First-principles data

Crystal, Space group, Case, Theory, Remark, Result
HT-clinoenstatite MgSiO3, -, "N_O center (3-fold site), N doping level: 8.33%", DFT (PBEsol), -, total magnetic moment per cell 1 Bohr magnetons
Sr2CaO3, P-3m1, "N_O center (next to 3 Ca and 3 Sr), -2.4% equibiaxial strain in (0001) ∥ cubic {111}, replacing 1 in every 12", DFT (PBE), doubtful, total magnetic moment per cell 0.999 Bohr magnetons; largest atomic spin magnetic moment 0.514 Bohr magnetons
alpha-quartz SiO2, P3221, "N_O center, N doping level: 16.7%", DFT (PBEsol), -, total magnetic moment per cell 1 Bohr magnetons
MgO, -, "H_i^{0} center, supercell of 32 atoms", DFT (r2SCAN), -, total magnetic moment per cell 1 Bohr magnetons; largest atomic spin magnetic moment 0.306 Bohr magnetons
Hg6SSe2Te3, P3m1, "neutral Se vacancy (site 2 of 2), 36-atom cell", PBE0, doubtful, total magnetic moment per cell 0.500 Bohr magnetons; largest atomic spin magnetic moment 0.103 Bohr magnetons
ε-CoSi, -, "Fe_Co center, Fe doping level: 25%", DFT (r2SCAN), -, total magnetic moment per cell 3 Bohr magnetons; largest atomic spin magnetic moment 1.265 Bohr magnetons
HgTeWO6, P-421m, "Bi_Te center, 1 of 4 replaced", DFT (PBE), -, total magnetic moment per cell 0.994 Bohr magnetons; largest atomic spin magnetic moment 0.091 Bohr magnetons
ordered SnS1.5Se0.5, Ima2, "Ga_Sn center (next to 4 S and 2 Se), 1 of 8 replaced", r²SCAN+rVV10, doubtful, total magnetic moment per cell 0.332 Bohr magnetons; largest atomic spin magnetic moment 0.092 Bohr magnetons
MoCrS4, P-6m2, "neutral S vacancy (next to 3 Cr), 24-atom cell", rVV10, "doubtful: the moment doesn't fit the electron count, so bands are partly filled on this k-mesh", total magnetic moment per cell 3.885 Bohr magnetons; largest atomic spin magnetic moment 1.418 Bohr magnetons
WS2, -, "W_S^{0} center in a sheet, supercell of 36 atoms", DFT (PBE), -, total magnetic moment per cell 2 Bohr magnetons; largest atomic spin magnetic moment 1.202 Bohr magnetons
H2NiSO5, C2/c, "neutral Ni interstitial, 36-atom cell", DFT (PBE), -, total magnetic moment per cell 8 Bohr magnetons; largest atomic spin magnetic moment 1.504 Bohr magnetons
GaN, -, "Fe_Ga center, 1 of 24 replaced", DFT (PBEsol), -, total magnetic moment per cell 5 Bohr magnetons; largest atomic spin magnetic moment 3.400 Bohr magnetons
tetragonal YOCl, P4/nmm, "Sr substituting for Y, 1 in 8", DFT (r2SCAN), -, total magnetic moment per cell 0.999 Bohr magnetons; largest atomic spin magnetic moment 0.128 Bohr magnetons
ordered Ge1.5Si1.5N4, C2, "V_Si^{0} center (site 1 of 2), supercell of 28 atoms", DFT (PBEsol), -, total magnetic moment per cell 4 Bohr magnetons; largest atomic spin magnetic moment 0.241 Bohr magnetons
Tl3AsSe3, R3m, "P_Se center, 1 of 12 replaced", DFT (PBE), "doubtful: the moment doesn't fit the electron count, so bands are partly filled on this k-mesh", total magnetic moment per cell 0.746 Bohr magnetons; largest atomic spin magnetic moment 0.145 Bohr magnetons
LaYNb2O8, C2, "H_O center (site 4 of 4), 1 of 16 replaced", DFT (PBE), -, total magnetic moment per cell 1 Bohr magnetons; largest atomic spin magnetic moment 0.633 Bohr magnetons
ordered AlP0.5As0.25Sb0.25, R3m, "Se_Sb center, 1 of 4 replaced", PBE0, doubtful, total magnetic moment per cell 0.250 Bohr magnetons; largest atomic spin magnetic moment 0.014 Bohr magnetons
CaSnF6, R-3, "Ga_Sn center, 1 of 4 replaced", rSCAN, -, total magnetic moment per cell 1 Bohr magnetons; largest atomic spin magnetic moment 0.148 Bohr magnetons
W2SSeTe2, P3m1, "neutral Te-on-W antisite (next to 3 S and 3 Te), 24-atom cell", rev-vdW-DF2, doubtful, total magnetic moment per cell 0.216 Bohr magnetons; largest atomic spin magnetic moment 0.041 Bohr magnetons
ordered Hf0.5Ti0.5O2, Pmc21, "In_Ti center, 1 of 4 replaced", vdW-DF, -, total magnetic moment per cell 1 Bohr magnetons; largest atomic spin magnetic moment 0.342 Bohr magnetons
InP, -, "Ge_In center, 1 of 27 replaced", DFT (PBEsol), doubtful, total magnetic moment per cell 0.424 Bohr magnetons; largest atomic spin magnetic moment 0.038 Bohr magnetons
ordered MgSe0.4Te0.6, C2/m, "V_Te^{0} center (site 2 of 2), supercell of 40 atoms", mBJ, doubtful, total magnetic moment per cell 0.000 Bohr magnetons
ScGaO3, R3c, "Sn_Ga center, 1 of 8 replaced", DFT (PBE), doubtful, total magnetic moment per cell 0.481 Bohr magnetons; largest atomic spin magnetic moment 0.148 Bohr magnetons
K3B2Ta3O12, P-62m, "Ni_B center, 1 of 4 replaced", DFT (PBEsol), -, total magnetic moment per cell 3 Bohr magnetons; largest atomic spin magnetic moment 1.578 Bohr magnetons
rocksalt PbTe, -, "In_Pb center, 1 of 16 replaced", HSEsol, -, total magnetic moment per cell 1 Bohr magnetons; largest atomic spin magnetic moment 0.209 Bohr magnetons
demicheleite-(Cl) (BiSCl), Pnma, "V_Cl^{0} center, supercell of 24 atoms", PBE+D3(BJ), doubtful, total magnetic moment per cell 0.333 Bohr magnetons; largest atomic spin magnetic moment 0.032 Bohr magnetons
HfNCl, R-3m, "O_Cl center, doped with 12.5% oxygen, biaxially strained by +1.6% in the ordered crystal's own (0001) plane", PBE+D3(BJ), -, total magnetic moment per cell 1 Bohr magnetons; largest atomic spin magnetic moment 0.304 Bohr magnetons
α-quartz GeO2, P3221, "Al substituting for Ge, 11.1% Al", DFT (PBEsol), -, total magnetic moment per cell 1 Bohr magnetons; largest atomic spin magnetic moment 0.141 Bohr magnetons
Ba3Sr2Ta2Nb2O15, P3m1, "V_O^{0} center (site 1 of 5), supercell of 24 atoms", DFT (PBE), "doubtful: the moment doesn't fit the electron count, so bands are partly filled on this k-mesh", total magnetic moment per cell 0.690 Bohr magnetons; largest atomic spin magnetic moment 0.240 Bohr magnetons
Mg2BeZn2S5, R3m, "Sb_S center (next to 1 Be and 3 Zn), 1 of 20 replaced", DFT (LDA), "doubtful: the moment doesn't fit the electron count, so bands are partly filled on this k-mesh", total magnetic moment per cell 0.554 Bohr magnetons; largest atomic spin magnetic moment 0.245 Bohr magnetons
Al2NP, R3m, "Ge_P center, Ge doping level: 25%", PBEsol+D3, doubtful, total magnetic moment per cell 0.112 Bohr magnetons; largest atomic spin magnetic moment 0.034 Bohr magnetons
defect chalcopyrite HgGa2Se4, I-4, "neutral Se-on-Ga antisite (site 2 of 2), 35-atom cell", DFT (r2SCAN), -, total magnetic moment per cell 1 Bohr magnetons